TaW2Mo8 (C2/m), (110) surface, 8.3 Å film | DFT-HSE06 | calculated band gap: 0.00 eV
monoclinic Ge<sub>3</sub>Si (No. 11), (100) surface plane, 13.7 Å thick hydrogen-passivated film | DFT-HSE06 | calculated band gap: 1.24 eV